Calculated properties

DFT (r2SCAN) gives the F_Cu–P_Cu defect pair in cubic copper (Fm-3m, No. 225) (108-site supercell, 3.05 Å apart, on lattice sites 2.53 Å apart, sharing no host neighbours) a relaxation volume difference ΔΩ_rel (pair minus sum of isolated defects) of -0.1 Å^3, a greatest distance moved by a host atom of 0.09 Å, a q_Bader(F) of -0.75 e, a shortest fluorine-copper distance of 2.15 Å, a displacement of F from the ideal lattice site of 0.48 Å and a q_Bader(P) of -0.56 e.